Simulation summary

crystal; space group; case; theory; remark; result
Pt3Se4Te2; Cm, monoclinic; 2D form, 2 layers; rVV10; -; cleaving energy 0.64 J m-2
Ag8Cu; -; (100) film, about 9 Å thick ({731} on the underlying cubic axes); GGA-PBEsol; -; calculated energy band gap 0.00 eV
Ni3Cu(010); C2/m, monoclinic; 6.2 Å film; GGA-PBEsol; -; "average distance from each atom to its closest neighbor 2.374 Å; extent of the slab's atomic coordinates along the surface normal 4.925 Å; minimum nearest-neighbour distance 2.341 Å"
ScPd2Sn; -; (10-10) slab, about 12 Å thick (on the ordered crystal's own axes), with Ni for the outermost Pd; GGA-PBEsol; -; calculated energy band gap 0.00 eV
FeF2(110); C2/m, monoclinic; 6.5 Å film; HSE06 hybrid DFT; "not the ground state; doubtful: it includes the strain energy of another functional's geometry"; specific surface energy 0.51 J m-2
Cd3ZnTe4; Pmc21; neutral Te vacancy (site 1 of 4), 32-atom cell, from the pure elements; HSE06 hybrid DFT; doubtful: it includes the strain energy of another functional's geometry; E_f 2.92 eV
Sn2Ge5Se2Te5; Cm, monoclinic; Sb_Se center (next to 6 Ge), 1 in 6; HSE06 hybrid DFT; -; "calculated largest energy gap near the Fermi level 0.575 eV; calculated electronic gap between occupied and empty levels 0.000 eV"
Ru2AgAu3O10; Pmm2; -; r²SCAN+D3(BJ); doubtful: the cell and its end members may not have kept one structure; mixing energy relative to RuAg2O5 and RuAu2O5 in the I4mm structure -30.72 meV atom⁻¹